DFT results

With DFT (r2SCAN), we obtain for Rb2C3O3 (#189) a static εr of 5.2.
With r2SCAN+rVV10, we obtain for yttrium sesquisulfide (Y2S3) (#206) (non-spin-polarized) a density of 3.59 g cm⁻³ and an E_coh of 6.00 eV per atom. As measured, Y2S3 (P21/m) has a cohesive energy of 5.91 eV per atom (heats of formation). As measured, Y2S3 (δ, P21/m) has a density of 3.87 g/cm³.